formula	space group	method	bulk modulus [GPa]
tetragonal Al$_2$Au$_4$TiSc	P4/mmm	GGA-PBEsol	144
monoclinic Al$_4$PN$_2$Sb	Pm	GGA-PBEsol	107
orthorhombic Mo$_3$WC$_4$	Pmm2	MACE-MPA-0 (machine-learned potential)	392
NbIr3	R-3m	PET-OMAD-S (machine-learned potential)	304
monoclinic HfBaSb$_2$O$_8$	C2/m	SevenNet-0+D3(BJ) (machine-learned potential)	39
hexagonal NaKRbAs	P6$_3$mc	GGA-PBEsol	16
CdHgZn2S4	I-4	PET-OMAD-S (machine-learned potential)	67
rhombohedral Au$_3$Sr$_2$Si	R$\bar{3}$m	GGA-PBEsol	80